Within B2GP-PLYP-D3(BJ)//ωB97X-D3(BJ), gaseous RhF2Cl (name: chlorodifluororhodium) (remark: the singlet is spin-contaminated, so the true gap is probably about twice this) is found to have a singlet–triplet splitting ΔE$_{ST}$ (singlet minus triplet, no ZPE) of 0.38 eV.